Computed values

VSnS4 in P2/m, freestanding sheet, 2L by DFT-LDA => work function 6.1 eV
FeBiI(100) surface in Pmn21, thickness t = 5.6 Å by DFT (PBEsol) => work function 4.3 eV